First-principles data

Crystal  Symmetry  Functional  G_Hill [GPa]  E_Hill [GPa]  Γ-point frequency of the computational cell's topmost phonon branch [cm-1]  νH  Longitudinal wave speed cL in a polycrystal [km s⁻¹]  Aggregate shear-wave velocity VS [km s⁻¹]
WSnSe4  Imma  PET-OMAD-S (machine-learned potential)  18.24  46.01  234.7  0.262  2.876  1.635